Calculated properties

r2SCAN+rVV10 gives Pca2₁ Hf0.5Zr0.5O2 with 3.12% Sr on cation sites, compensated by vacancies on 1.56% of O sites ((001) thin film, in-plane biaxial strain 0%, one Zr16Hf15SrO63 quasirandom supercell, homogeneous ferroelectric switching along the Pbcm path in which O²⁻ penetrates the cation planes) a mean anion displacement relative to the cations of 0.689 angstrom and an effective charge per anion over the polarisation reversal path of -2.02 e.

r2SCAN+rVV10 predicts that beryllium-doped wurtzite ZnO (25% of cation sites) ((0001)-oriented film at -2% epitaxial strain, biaxial, one Zn36Be12O48 special quasirandom structure, uniform switching through the hexagonal layered (h-BN-type) phase) has a mean anion displacement relative to the cations of 1.300 angstrom and an effective charge per anion over the polarisation reversal path of -1.95 e.

r2SCAN+rVV10 gives wurtzite Zn0.67Mg0.33O with zirconium substituted on 4.17% of cation sites and a compensating cation-vacancy concentration of 4.17% of cation sites (cell relaxed to zero stress, single Zn28Mg16Zr2O48 SQS, all units switched together via the layered hexagonal phase) a mean anion displacement relative to the cations of 0.962 angstrom and an effective charge per anion over the polarisation reversal path of -1.99 e.